Calculated properties

RPBE gives adsorbed Ni cluster of size n = 6 on Mo(110) (minimum-energy configuration found, non-reacted with the surface) (remark: the same calculation in r2SCAN+rVV10 missed its lab check) an energy gain per atom on clustering of isolated adatoms (positive if clustering is favourable) of 0.21 eV, a dissociation energy for loss of one atom as an isolated adatom of 0.36 eV, a per-atom energy with the bulk metal as zero of -0.17 eV, an average energy per atom needed to remove all atoms of the cluster from the surface to vacuum as free atoms of 4.30 eV, a reaction energy for dissociation into adsorbed fragments of 4 and 2 atoms of 0.33 eV and a reaction energy for dissociation into adsorbed fragments of 3 and 3 atoms of 0.34 eV.

r2SCAN-D4//PBE0-D3(BJ) predicts that the gas-phase reaction Zn(NCO)2 → Zn(NCO) + NCO (remark: not checked against measurements) has a BDE_298 of 412.3 kJ mol⁻¹.

transition-state theory on r2SCAN+rVV10 gives the reaction O-H* + HfCp2Cl2 → O-Hf(C5H5)Cl2* + CpH (HfCp2Cl2 = dichlorobis(cyclopentadienyl)hafnium) at a full inhibitor layer of bis(dimethylamino)dimethylsilane (bound by SiMe2(NMe2)2 + H* → SiC4H12N* + C2H7N; 2.1 per nm²), less one molecule per cell, on amorphous SiO2 with 4.1 OH per 100 Å² of surface (supercell area 1.45 nm², p_gas = 10 Pa) (remark: not checked against measurements; one patch of a glass that a learned potential made; the reference layer relaxed to a lower form; the slab has a lower form; with estimated vibrations) a log10 of the prefactor of the reaction from the adsorbed state in s⁻¹ at 250 °C of 12.3 and a log10 of the rate constant from the adsorbed state in s⁻¹ at 250 °C of -1.1.

DFT-PBEsol gives the band of the rock of NH2 bonded to Si (2 modes per cell) at the reacting site before the step N-H* + SiMe2(NMe2)2 → N-SiMe(NMe2)2* + CH4 on β-Si3N4(0001) functionalized with NH2 at 6.0/nm² and NH at 6.0/nm² (slab model with a cell area of 1.5 nm²) (remark: such values missed their lab check in r2SCAN+rVV10; less sure, as it couples to atoms that were held) an intensity-weighted average harmonic wavenumber of 883 cm^-1.

ωB97M-V//ωB97X-D3(BJ) gives gaseous Mo(CNMe) (name: (methyl isocyanide)molybdenum) (remark: a ground state's spin is unsure; spin-contaminated) an energy of the optimised anion relative to the vertically formed anion of -0.03 eV.

ωB97M-V//r2SCAN+rVV10 gives the reaction Ga(hfac)* + 2 F* → Ga vacancy + GaF2(hfac)(g) at a top Ga atom (originally bonded to 3 F and 2 O) on fluorinated β-Ga2O3(010), with 11.6 F per nm² (1.37 nm² cell) (remark: not checked against measurements; a state may be metastable; the surface is metastable, as it has a lower form) a ΔE_des of the etch product of 4.80 eV.

HSE06 ΔSCF on r2SCAN geometries gives an In atom (with a share of the trapped electrons; neighbours O at 2.09, 2.13, 2.22 and 2.23 Å; nearest metal In at 2.72 Å; 3.64 Å from the defect) at interstitial H (charge -1; as a hydroxyl; nearest metals Ga at 2.4 Å, Zn at 2.6 Å, In at 2.8 Å, Zn at 3.3 Å and Zn at 3.4 Å) in amorphous InGaZnO4 with a low mass density of 4.75 g cm⁻³ (remark: not checked against measurements; a learned potential made the glass; metals trap two of the electrons, and in HSE06 such forms are almost never as stable as charge +1; includes a lasting rearrangement of the glass; without the cell's charged background, about 0.2 eV higher per unit of positive charge) an In 3d core-level binding energy shift relative to the In average in the defect-free film of -0.79 eV.

r2SCAN+rVV10 gives the etch step Cl2(g) → Cl (on a further Si) + Cl (on the site's own Si and its neighbour H), with the surface's Si-H (the named bond) parted (the first reaction of Cl2 near the Si-H end group's bond of (*Si)(*SiH)2SiH) on (110) surface of silicon with every outermost atom terminated by a single hydrogen atom (lateral cell size: 1.25 nm²) (remark: this method missed its lab check on barriers; a lower path may exist; another bond may react more easily) an E_act (adsorbed reactants → TS) of 0.27 eV, a transition-state energy relative to the separated reactants of 0.08 eV and a ΔE‡_rev of 0.55 eV.

r2SCAN+rVV10 gives a slab model of the monoclinic Hf0.5Zr0.5O2 (111) surface (P21/c, free-standing, 5 cation layers) (hafnium and zirconium occupying alternate planes, 2 H2O added to each face of the 49 Å² cell) (remark: not checked against measurements; sensitive to the arrangement of H) a mean cation Bader charge Q_B in cation layer 1 from the higher-vacuum-level side of 2.66 e, a mean cation Bader charge Q_B in cation layer 2 from the higher-vacuum-level side of 2.66 e, a mean cation Bader charge Q_B in cation layer 3 from the higher-vacuum-level side of 2.66 e, a mean cation Bader charge Q_B in cation layer 4 from the higher-vacuum-level side of 2.66 e and a mean cation Bader charge Q_B in cation layer 5 from the higher-vacuum-level side of 2.66 e.

r2SCAN-D4/SMD//B3LYP-D4 with 12 explicit outer waters predicts that Cl⁻ coordination to aqueous [GaCl(H2O)5]²⁺ forming [GaCl2(H2O)4]⁺ and releasing H2O (remark: the same calculation in ωB97M-V/SMD missed its lab check; the method's mean absolute error on like measurements is 1.9 log units) has a log10 of the association constant at 25 °C of -0.6.

TASK on r2SCAN geometries predicts that GaAs (space group F-43m) doped with 3.4×10²⁰ cm⁻³ Ge occupying 1.56% of the Ga sublattice (neutral dopants arranged periodically, fixed undoped r2SCAN cell, without spin-orbit interaction) (remark: not checked against measurements) has an E_F − E_C (rigid-band approximation, undoped host at the same electron concentration) of 0.539 eV and a rigid-band DOS at E_F of the host at the same n-type carrier concentration of 2.5e+21 per eV per cm³.

B2GP-PLYP-D3(BJ)//ωB97X-D3(BJ) predicts that the dissociative attachment process e + RuBr4 → Br⁻ + RuBr3 in the gas phase (remark: not checked against measurements) has a 0 K thermochemical limit for the reaction of -0.80 eV.

transition-state theory on rev-vdW-DF2//r2SCAN+rVV10 gives the reaction EtSH → C2H5S* + H* (by C-H scission; EtSH = ethanethiol) on bare ruthenium(0001) (supercell area 1.01 nm², p_gas = 10 Pa) (remark: this method missed its lab check on sticking probabilities; a lower path may exist; assumes that the H is carried off; with estimated vibrations) a log₁₀ of the net reaction rate per surface site (s⁻¹) at 150 °C, side reactions ignored of 4.5, a log₁₀ of the net reaction rate per surface site (s⁻¹) at 250 °C, side reactions ignored of 4.5, a log₁₀ of the net reaction rate per surface site (s⁻¹) at 350 °C, side reactions ignored of 4.4 and a log₁₀ of the net reaction rate per surface site (s⁻¹) at 450 °C, side reactions ignored of 4.4.

transition-state theory on r2SCAN+rVV10 gives one H2 molecule in MgSiO3 with an amorphous structure (bottleneck geometry for a single cell: centre to nearest atom of the empty glass 1.1 Å, ring composition 3 Mg, 3 Si and 6 O, shortest guest–glass separation H···O 1.69 Å) (remark: not checked against measurements; a learned potential made the glass; bonds of the glass change; uncertain by an order of magnitude or more; a real film may be far more permeable) a log10 permeability coefficient (mol m⁻¹ s⁻¹ Pa⁻¹) for that cell at 25 °C, dilute gas of -37.8, a log10 permeability coefficient (mol m⁻¹ s⁻¹ Pa⁻¹) for that cell at 200 °C, dilute gas of -28.8, a log10 permeability coefficient (mol m⁻¹ s⁻¹ Pa⁻¹) for that cell at 400 °C, dilute gas of -24.3 and a log10 permeability coefficient (mol m⁻¹ s⁻¹ Pa⁻¹) for that cell at 900 °C, dilute gas of -19.6.

DFT-HSE06 predicts that Hf5NiSn3 (P63/mcm) (r2SCAN-relaxed structure) has a Fermi velocity averaged over the Fermi surface of 4.02 ×10⁵ m/s.

r2SCAN+rVV10 on rescaled PBEsol geometries gives the solute Mn on the (100) surface of Cu (Fm-3m) (unreconstructed, with the step along [011], on the vicinal (9 -1 1) surface with terraces 11.4 Å wide, one Mn per 7.6 Å of step, with Mn as an adatom on the terrace) a magnetic moment on the Mn atom of 4.4 μB.